Simulation summary

r2SCAN+rVV10 gives Ca3Pb4Se7 (calcium lead selenide) (space group R3, No. 146) a minimum directional electron effective mass of 0.34 mₑ, a m*e along the heaviest axis of 0.40 mₑ, an energy of the next band above the CBM at the same k-point, relative to the CBM of 0.81 eV, a closest approach in energy of the next band to the lowest conduction band in the vicinity of the CBM of 0.60 eV, an absolute CBM offset between spin channels of 0.00 eV and an effective hole mass mh* along the direction of smallest mass of 0.48 mₑ.
r²SCAN gives intermetallic YGa2Al (space group P-3m1, No. 164) a magnetic moment per atom of 0.00 μB per atom.
HSE predicts that LiBa2GaO4 (lithium barium gallium oxide) (space group P3221, No. 154) has a theoretical energy gap of 5.04 eV.
r²SCAN predicts that the (001) face of intermetallic CuAu (space group Pmma, No. 51) has an E_vac − EF of 4.97 eV.